DFT (PBEsol) gives Li2NbO6Ta (No. 5) (-1% uniaxial strain along [001]) an energy relative to the unstrained cell of 0.598 meV/atom and a uniaxial stress, positive in tension of -1.066 GPa.

DFT (LDA) predicts that ScAlO3 (scandium aluminate) (No. 12) (+0.75% biaxial strain in the (001) plane) has an energy relative to the unstrained cell of 1.108 meV/atom and a mean in-plane stress, positive in tension of 2.632 GPa.

DFT (PBEsol) gives ordered Ga0.75Al0.25As (No. 156) (+1.5% biaxial strain in the (0001) plane) (remark: doubtful) an energy relative to the unstrained cell of 5.061 meV/atom.

DFT (PBEsol) predicts that ordered MgS0.5Te0.5 (No. 156) (+2% biaxial strain in the (0001) plane) has an energy relative to the unstrained cell of 3.905 meV/atom and a mean in-plane stress, positive in tension of 1.089 GPa.

GFN1-xTB (tight binding) gives C2N3Ti5 (No. 12) (+1.5% biaxial strain in the (001) plane, other dimensions held) an energy relative to the unstrained cell of 7.902 meV/atom and a mean in-plane stress, positive in tension of 8.156 GPa.

DFT (PBE) gives MoO9W2 (No. 65) (+1.5% uniaxial strain along [001]) an energy relative to the unstrained cell of 5.195 meV/atom and a uniaxial stress, positive in tension of 7.393 GPa.

GFN1-xTB (tight binding) gives rock-salt TiN (Fm-3m) (+1% biaxial strain in the (110) plane) an energy relative to the unstrained cell of 2.445 meV/atom and a mean in-plane stress, positive in tension of 3.856 GPa.

DFT (PBE) predicts that Ni2Pt2GeSi3 (Pm) (-1.6% uniaxial strain along [010]) has an energy relative to the unstrained cell of 1.224 meV/atom and a uniaxial stress, positive in tension of -1.903 GPa.

DFT (PBE) predicts that AgTe3 (No. 229) (+1.5% uniaxial strain along [111]) has an energy relative to the unstrained cell of 0.799 meV/atom and a uniaxial stress, positive in tension of 0.579 GPa.

DFT (PBE) predicts that ScAlIn2O6 (R3) (-4.5% uniaxial strain along [0001], other dimensions held) has an energy relative to the unstrained cell of 17.78 meV/atom and a uniaxial stress, positive in tension of -11.07 GPa.

DFT (PBEsol) gives rock-salt YN (Fm-3m) (-4.5% uniaxial strain along [110], other dimensions held) an energy relative to the unstrained cell of 33.63 meV/atom and a uniaxial stress, positive in tension of -17.37 GPa.

revTPSS gives GaIn2PSb2 (No. 119) (+1% uniaxial strain along [001]) an energy relative to the unstrained cell of 0.316 meV/atom and a uniaxial stress, positive in tension of 0.482 GPa.

DFT (LDA) gives AlInO6Sc2 (No. 146) (+0.5% biaxial strain in the (0001) plane) an energy relative to the unstrained cell of 0.723 meV/atom and a mean in-plane stress, positive in tension of 2.028 GPa.

DFT (PBE) predicts that Mg2Cd2S3Se (Cmmm) (+2% biaxial strain in the (010) plane, other dimensions held) has an energy relative to the unstrained cell of 7.178 meV/atom and a mean in-plane stress, positive in tension of 2.898 GPa.

PET-OMat-S (machine-learned potential) gives Ba2BiSbZn (No. 46) (+2.4% biaxial strain in the (100) plane) an energy relative to the unstrained cell of 8.052 meV/atom and a mean in-plane stress, positive in tension of 1.332 GPa.

WC gives a two-dimensional crystal of Hf2S8SnTi (+3.2% biaxial strain in its plane) an energy relative to the unstrained cell of 19.34 meV/atom and a mean in-plane stress, positive in tension of 2.599 N/m.